Computed values

Cu₂ScYO₄(11-20) (P-3m1), 5.0 Å thick | r2SCAN+rVV10 | calculated bandgap energy: 2.1 eV
MgCsI₃ (P6₃/mmc) | sX-LDA | calculated bandgap energy: 3.6 eV [lab value: band gap 4.8 eV (CsNiCl3 type, approximate value)]
MnS₂O₆F₂ (P-3), isolated sheet, 1 layer thick | LDA+U+SOC | calculated bandgap energy: 4.9 eV
GaAgP₂S₆ (C2) | HSE06+D3 | calculated bandgap energy: 2.1 eV
Y₃PSe₂(10-10) (P-3m1), 13.8 Å thick | rev-vdW-DF2 | calculated bandgap energy: 0.0 eV
tetragonal CdAg₂I₄(101) (I-42m), 5.7 Å thick | HISS | calculated bandgap energy: 4.0 eV
marcasite-type OsTe₂(100), 5.3 Å thick | HISS | calculated bandgap energy: 0.0 eV
PbSnCdBeAs₄ (I-4) | SOGGA11-X | calculated bandgap energy: 1.4 eV